[PET-OMat-S (machine-learned potential)] C3GePb4 [P-4m2]: min. optical phonon freq. at Γ (imag. as negative) = 39.77 cm-1
[GGA-PBE] Ge2Si [Fm-3m], on the lattice of Ni2Si: min. optical phonon freq. at Γ (imag. as negative) = 283.8 cm-1
[DFT-LDA] BaCdPF [P4/nmm], +4.5% biaxial strain in the (001) plane, other dimensions held: min. optical phonon freq. at Γ (imag. as negative) = 45.91 cm-1
[PET-OMat-S (machine-learned potential)] Al4C5HfZr [R3m]: min. optical phonon freq. at Γ (imag. as negative) = 97.58 cm-1
[SevenNet-l3i5 (machine-learned potential)] CaCd2ZnO4 [P3m1]: min. optical phonon freq. at Γ (imag. as negative) = 42.11 cm-1
[r2SCAN+D3(BJ)] KO3Br [R3m]: min. optical phonon freq. at Γ (imag. as negative) = 101.1 cm-1, relative permittivity εr (electronic contribution, averaged over directions) = 2.838, polarization-averaged long-wavelength refractive index = 1.685, Δn (ne − no) = -0.136 [measured: refractive index = 1.599 (trigonal, at 589 nm, along c)]
[SevenNet-0+D3(BJ) (machine-learned potential)] BeNaSb [P63/mmc]: min. optical phonon freq. at Γ (imag. as negative) = 38.85 cm-1
[GGA-PBE] RbO [Immm]: min. optical phonon freq. at Γ (imag. as negative) = 84.04 cm-1